{"formula": "Mg2YAsO6", "sg": "R3", "case": "R3 order with 23% unlike pairs", "xc": "AM05", "remark": "doubtful: it includes the strain energy of another functional's geometry", "energy relative to the R3 order with 100% unlike pairs [meV/atom]": -4.959}